First-principles data

Sb occupying an interfacial Si site in the coincidence-matched Si-terminated CoSi₂(111)/Ti(0001) heterostructure (one solute atom per 0.86 nm², with Ti strained -2.2% and -2.2% to fit a 7:12 surface-cell match at 10.9° rotation) was studied in r²SCAN (remark: not checked against measurements; an idealized interface, with no sites tried inside the Ti; the partner has distorted; the host has moments that may be an artifact; the interface was relaxed in a higher electronic state), where its impurity segregation energy at the most favourable site with respect to a substitutional lattice site in bulk CoSi₂ (negative = exothermic) equals -0.55 eV. Within RPBE//rev-vdW-DF2, the Langmuir–Hinshelwood step HBr* + O* → OH* + Br* on Mo/Si-terminated tetragonal MoSi₂(110) (remark: not checked against measurements) is found to have a ΔrE for separately adsorbed species of -0.91 eV.